Computed values

PBEsol on HSE06 geometries gives a complex of a titanium-on-gallium substitution and a beryllium-on-gallium substitution (Ti_Ga–Be_Ga) in monoclinic gallium(III) oxide (defect charge +1, electron spin 1/2, sites Ga (CN 4, ⟨Ga–O⟩ = 1.84 Å) and Ga (CN 6, ⟨Ga–O⟩ = 2.00 Å), point symmetry close to Cs) a net spin magnetization summed over all Be sites of -0.01 electrons, a net spin magnetization summed over all Ga sites of -0.01 electrons, a net spin magnetization summed over all O sites of 1.02 electrons and a net spin magnetization summed over all Ti sites of 0.00 electrons.

DD-PBE0 on HSE06 geometries predicts that a complex of substitutional silicon and substitutional beryllium (Si_C–Be_C) in diamond (carbon) (q = -1, S = 1/2, approximately C_3v symmetry) has a net spin magnetization summed over all Be sites of 0.23 electrons, a net spin magnetization summed over all C sites of 0.48 electrons and a net spin magnetization summed over all Si sites of 0.28 electrons.